| Compound | Space group | Case | Functional | Superconducting temperature by anisotropic Eliashberg theory in r2SCAN, with any correction for spin-orbit coupling [K] |
|---|---|---|---|---|
| Zr7N8 | Fm-3m | spin-orbit: if heavy | anisotropic Eliashberg theory in r2SCAN | 3.9 |
| MoB3 | R-3m | - | anisotropic Eliashberg theory in r2SCAN | 0.0 |
| Ca2ScO3 | Immm | - | anisotropic Eliashberg theory in r2SCAN | 0.3 |
| Nb2CN | P6_3/mmc | spin-orbit: if heavy | anisotropic Eliashberg theory in r2SCAN | 6.8 |
| B19 MoRh | - | spin-orbit: if heavy | anisotropic Eliashberg theory in r2SCAN | 4.7 |
| TiV2C3 | Immm | spin-orbit: if heavy | anisotropic Eliashberg theory in r2SCAN | 10.1 |
| Zr3CuO | Cmcm | - | anisotropic Eliashberg theory in r2SCAN | 4.6 |
| Sc2CuSi3 | P-6m2 | spin-orbit: if heavy | anisotropic Eliashberg theory in r2SCAN | 0.4 |
| ScNb4C4H | I4/m | spin-orbit: if heavy | anisotropic Eliashberg theory in r2SCAN | 13.7 |
| BaMg3Zn2 | P6/mmm | spin-orbit: if heavy | anisotropic Eliashberg theory in r2SCAN | 1.2 |
| BeAl3 | Pm-3m | spin-orbit: if heavy | anisotropic Eliashberg theory in r2SCAN | 5.2 |
| Nb2GaN | P63/mmc | spin-orbit: if heavy | anisotropic Eliashberg theory in r2SCAN | 0.5 |